Calculated properties

- monoclinic O2Zr, F in an interstitial position adjacent to Ti at the Zr position (F_{i}–Ti_{Zr}), charge -2, spin 1/2, about C1 symmetry, nucleus: Ti with 7 O at 1.97 to 2.44 Å, part of the defect and with the most spin: HSE (remark: transition-metal guests' couplings missed their lab check; the orbital term is left out, and may be large) ⁴⁷Ti anisotropic hyperfine coupling b (A∥ = a + 2b) 16.0 MHz